Computed values

amorphous InGaZnO4 of low density (5.53 g/cm³), O atom (bonded to 3 In and 1 Ga; 2.74 Å from the defect) at an O vacancy (charge 0; the missing O was bonded to 2 In, 1 Ga and 1 Zn; nearest metals Zn at 1.5 Å, Ga at 1.6 Å, In at 2.3 Å, In at 2.6 Å and Zn at 3.8 Å)
functional: r2SCAN
remark: such values missed their lab check; a learned potential made the glass
C_Q (e²qQ/h) of ¹⁷O: -2.71 MHz
electric field gradient asymmetry parameter: 0.35

amorphous indium gallium zinc oxide with an atomic ratio of In:Ga:Zn = 4:2:3, O atom (bonded to 2 In and 1 Zn at 1.90 to 2.08 Å), defect-free quenched configuration #6
functional: HSE06 on r²SCAN geometries
remark: such values missed their lab check; a learned potential made the glass
C_Q (e²qQ/h) of ¹⁷O: 6.21 MHz

amorphous indium gallium zinc oxide with an atomic ratio of In:Ga:Zn = 4:1:1, O atom (bonded to 2 In and 2 Zn; 3.23 Å from the defect) at an O vacancy (charge 0; the missing O was bonded to 3 In and 1 Zn; nearest metals In at 1.7 Å, In at 2.1 Å, Zn at 2.3 Å, In at 2.4 Å and Zn at 3.3 Å)
functional: LAK on r²SCAN geometries
remark: such values missed their lab check; a learned potential made the glass; it may ionize in a larger cell
C_Q (e²qQ/h) of ¹⁷O: -2.06 MHz

amorphous In-Zn-O with In:Zn = 1:2, O atom (bonded to 2 In and 2 Zn; 3.93 Å from the defect) at interstitial H (charge +1; as a hydroxyl; nearest metals Zn at 2.5 Å, In at 2.5 Å, In at 2.7 Å, In at 2.7 Å and In at 2.8 Å)
functional: HSE06 on r²SCAN geometries
remark: such values missed their lab check; a learned potential made the glass
C_Q (e²qQ/h) of ¹⁷O: -2.10 MHz

amorphous In-Ga-O with In:Ga = 3:1, O atom (bonded to 3 In and 1 Ga; 2.76 Å from the defect) at an O vacancy (charge 0; the missing O was bonded to 3 In and 1 Ga; nearest metals Ga at 1.6 Å, In at 1.9 Å, In at 2.4 Å, In at 2.5 Å and In at 3.7 Å)
functional: HSE06 on r²SCAN geometries
remark: such values missed their lab check; a learned potential made the glass; the sign means little, as η is near 1
C_Q (e²qQ/h) of ¹⁷O: 2.83 MHz

Ga2O3 with an amorphous structure, O atom (bonded to 3 Ga; 3.43 Å from the defect) at an O vacancy (charge +2; the missing O was bonded to 2 Ga; nearest metals Ga at 2.4 Å, Ga at 2.7 Å, Ga at 3.0 Å, Ga at 3.3 Å and Ga at 3.5 Å)
functional: LAK on r²SCAN geometries
remark: such values missed their lab check; a learned potential made the glass
C_Q (e²qQ/h) of ¹⁷O: 5.75 MHz

amorphous indium gallium zinc oxide with an atomic ratio of In:Ga:Zn = 10:1:1, O atom (bonded to 4 In; 2.96 Å from the defect) at interstitial H (charge +1; as a hydroxyl; nearest metals In at 2.6 Å, In at 2.7 Å, In at 2.7 Å, Ga at 2.9 Å and In at 3.0 Å)
functional: r2SCAN
remark: such values missed their lab check; a learned potential made the glass
C_Q (e²qQ/h) of ¹⁷O: 1.65 MHz
electric field gradient asymmetry parameter: 0.84

amorphous In-Ga-Zn oxide (In:Ga:Zn = 1:1:2), O atom (bonded to 3 In and 1 Zn; 3.75 Å from the defect) at an O vacancy (charge 0; the missing O was bonded to 1 In and 2 Zn; nearest metals In at 1.8 Å, Zn at 1.8 Å, Zn at 2.2 Å, Zn at 2.8 Å and In at 3.4 Å)
functional: LAK on r²SCAN geometries
remark: such values missed their lab check; a learned potential made the glass
C_Q (e²qQ/h) of ¹⁷O: -2.09 MHz

amorphous Ga-Zn oxide (Ga:Zn = 1:5), O atom (bonded to 1 Ga and 3 Zn; 2.83 Å from the defect) at interstitial H (charge -1; as H on metal; nearest metals Zn at 1.7 Å, Zn at 1.8 Å, Zn at 2.6 Å, Zn at 3.3 Å and Zn at 3.3 Å)
functional: HSE06 on r²SCAN geometries
remark: such values missed their lab check; a learned potential made the glass; usually not the lowest form at this charge
C_Q (e²qQ/h) of ¹⁷O: 3.00 MHz

amorphous indium gallium zinc oxide with an atomic ratio of In:Ga:Zn = 1:3:2, O atom (bonded to 1 In and 2 Ga; 3.84 Å from the defect) at an O vacancy (charge 0; the missing O was bonded to 1 In, 1 Ga and 1 Zn; nearest metals Zn at 1.7 Å, In at 2.0 Å, Ga at 2.6 Å, Zn at 3.2 Å and Ga at 3.6 Å)
functional: r2SCAN
remark: such values missed their lab check; a learned potential made the glass
C_Q (e²qQ/h) of ¹⁷O: 2.13 MHz
electric field gradient asymmetry parameter: 0.43

amorphous indium gallium zinc oxide with an atomic ratio of In:Ga:Zn = 1:3:6, O atom (bonded to 1 In, 1 Ga and 1 Zn; to 1 In, 1 Ga and 2 Zn without the defect; 2.54 Å from the defect) at an O vacancy (charge 0; the missing O was bonded to 1 Ga and 3 Zn; nearest metals Zn at 1.5 Å, Zn at 1.6 Å, Zn at 1.9 Å, Ga at 2.6 Å and Zn at 3.1 Å)
functional: HSE06 on r²SCAN geometries
remark: such values missed their lab check; a learned potential made the glass; includes a lasting rearrangement of the glass
C_Q (e²qQ/h) of ¹⁷O: 5.05 MHz

amorphous indium gallium zinc oxide with an atomic ratio of In:Ga:Zn = 1:1:4, O atom (bonded to 1 In and 3 Zn; 2.69 Å from the defect) at interstitial H (charge -1; as H on metal; nearest metals Zn at 1.7 Å, In at 1.9 Å, Zn at 2.5 Å, In at 2.9 Å and Zn at 3.2 Å)
functional: HSE06 on r²SCAN geometries
remark: such values missed their lab check; a learned potential made the glass; usually not the lowest form at this charge
C_Q (e²qQ/h) of ¹⁷O: 3.32 MHz

amorphous In-Ga-O with In:Ga = 1:1, O atom (bonded to 2 In and 1 Ga; 3.74 Å from the defect) at an O vacancy (charge +2; the missing O was bonded to 1 In and 2 Ga; nearest metals Ga at 1.7 Å, Ga at 1.8 Å, In at 2.1 Å, Ga at 3.0 Å and Ga at 3.2 Å)
functional: HSE06 on r²SCAN geometries
remark: such values missed their lab check; a learned potential made the glass
C_Q (e²qQ/h) of ¹⁷O: 3.90 MHz

amorphous indium gallium zinc oxide with an atomic ratio of In:Ga:Zn = 2:2:1, O atom (bonded to 3 In and 1 Ga at 1.96 to 2.31 Å), defect-free quenched configuration #1
functional: r²SCAN with semicore states
remark: such values missed their lab check; a learned potential made the glass
C_Q (e²qQ/h) of ¹⁷O: -2.17 MHz

amorphous indium gallium zinc oxide with an atomic ratio of In:Ga:Zn = 5:1:3, O atom (bonded to 2 In and 2 Zn at 1.98 to 2.17 Å), defect-free quenched configuration #2
functional: r2SCAN
remark: such values missed their lab check; a learned potential made the glass
C_Q (e²qQ/h) of ¹⁷O: -0.76 MHz
electric field gradient asymmetry parameter: 0.60

amorphous indium gallium zinc oxide with an atomic ratio of In:Ga:Zn = 3:1:2, O atom (bonded to 3 In; 3.31 Å from the defect) at interstitial H (charge -1; as a hydroxyl; nearest metals Ga at 2.5 Å, In at 2.8 Å, Zn at 2.8 Å, Zn at 3.2 Å and Ga at 3.3 Å)
functional: HSE06 on r²SCAN geometries
remark: such values missed their lab check; a learned potential made the glass; it may ionize in a larger cell; metals trap two of the electrons, and in HSE06 such forms are almost never as stable as charge +1
C_Q (e²qQ/h) of ¹⁷O: 4.59 MHz

amorphous indium gallium zinc oxide with an atomic ratio of In:Ga:Zn = 2:1:1, O atom (bonded to 3 In and 1 Zn; 3.23 Å from the defect) at an O vacancy holding one H (charge -1; as H on metal; the missing O was bonded to 1 In and 2 Ga; nearest metals Ga at 1.8 Å, In at 2.1 Å, Ga at 2.7 Å, In at 3.2 Å and Zn at 3.3 Å)
functional: r2SCAN
remark: such values missed their lab check; a learned potential made the glass; it may ionize in a larger cell; metals trap two of the electrons, and in HSE06 such forms are almost never as stable as charge +1; includes a lasting rearrangement of the glass
C_Q (e²qQ/h) of ¹⁷O: 2.41 MHz
electric field gradient asymmetry parameter: 0.59

amorphous In-Zn oxide (In:Zn = 1:1), O atom (bonded to 4 Zn; 3.46 Å from the defect) at an O vacancy (charge 0; the missing O was bonded to 3 In and 1 Zn; nearest metals Zn at 1.8 Å, In at 2.0 Å, In at 2.5 Å, In at 2.7 Å and Zn at 2.8 Å)
functional: LAK on r²SCAN geometries
remark: such values missed their lab check; a learned potential made the glass
C_Q (e²qQ/h) of ¹⁷O: 2.48 MHz

amorphous In2O3, O atom (bonded to 4 In; 3.01 Å from the defect) at interstitial H (charge +1; as a hydroxyl; nearest metals In at 2.6 Å, In at 2.8 Å, In at 2.9 Å, In at 3.2 Å and In at 3.3 Å)
functional: LAK on r²SCAN geometries
remark: such values missed their lab check; a learned potential made the glass
C_Q (e²qQ/h) of ¹⁷O: -2.30 MHz

amorphous In-Zn-O with In:Zn = 2:1, O atom (bonded to 1 In and 3 Zn; 3.33 Å from the defect) at an O vacancy holding one H (charge +1; as H on metal; the missing O was bonded to 3 In and 1 Zn; nearest metals Zn at 2.2 Å, In at 2.2 Å, In at 2.3 Å, In at 2.3 Å and Zn at 3.4 Å)
functional: HSE06 on r²SCAN geometries
remark: such values missed their lab check; a learned potential made the glass
C_Q (e²qQ/h) of ¹⁷O: -1.35 MHz

amorphous In-Ga-O with In:Ga = 2:1, O atom (bonded to 2 In and 2 Ga; 3.32 Å from the defect) at an O vacancy holding two H (charge 0; as two H on metals; the missing O was bonded to 3 In and 1 Ga; nearest metals Ga at 1.9 Å, In at 2.2 Å, In at 2.3 Å, In at 2.5 Å and In at 3.4 Å)
functional: r2SCAN
remark: such values missed their lab check; a learned potential made the glass
C_Q (e²qQ/h) of ¹⁷O: 3.62 MHz
electric field gradient asymmetry parameter: 0.77

amorphous indium gallium zinc oxide with an atomic ratio of In:Ga:Zn = 1:4:1, O atom (bonded to 3 Ga; to 3 Ga and 1 Zn without the defect; 2.89 Å from the defect) at an O vacancy holding one H (charge +1; as H on metal; the missing O was bonded to 1 In and 2 Ga; nearest metals Zn at 2.0 Å, In at 2.3 Å, Ga at 2.7 Å, Ga at 3.1 Å and Ga at 3.4 Å)
functional: HSE06 on r²SCAN geometries
remark: such values missed their lab check; a learned potential made the glass; includes a lasting rearrangement of the glass
C_Q (e²qQ/h) of ¹⁷O: 5.20 MHz

amorphous In-Ga-Zn oxide (In:Ga:Zn = 3:2:1), O atom (bonded to 4 In at 2.06 to 2.54 Å), defect-free, quenched sample 2
functional: r2SCAN
remark: such values missed their lab check; a learned potential made the glass
C_Q (e²qQ/h) of ¹⁷O: 2.51 MHz
electric field gradient asymmetry parameter: 0.57

amorphous indium gallium zinc oxide with an atomic ratio of In:Ga:Zn = 3:1:1, O atom (bonded to 4 In; 3.68 Å from the defect) at interstitial H (charge -1; as a hydroxyl; nearest metals In at 2.7 Å, In at 2.7 Å, In at 2.9 Å, In at 3.0 Å and Ga at 3.0 Å)
functional: HSE06 on r²SCAN geometries
remark: such values missed their lab check; a learned potential made the glass; metals trap two of the electrons, and in HSE06 such forms are almost never as stable as charge +1
C_Q (e²qQ/h) of ¹⁷O: 2.52 MHz